Computed values

When the reaction Mo(C6H6)* → Mo(cyclo[CCHCHCHCHCH])* + H* on Mo(110) is calculated with r2SCAN+rVV10//rev-vdW-DF2 (remark: the same calculation in rev-vdW-DF2 missed its lab check), the activation energy from the adsorbed reactant is 0.96 eV.